Simulation summary

According to PBE0-D3(BJ), the gas-phase reaction PdI → Pd + I has a R(Pd-I_LG) in the reactant, LG = leaving group of 2.519 angstrom, a total WMBO to the leaving ligand of 0.88, a relaxed force constant of the breaking bond of 156 N/m, a Σq_Bader over the atoms of the leaving ligand, reactant state of -0.32 e and an electronic dissociation energy with fragments kept at their geometries in the reactant of 229 kJ/mol.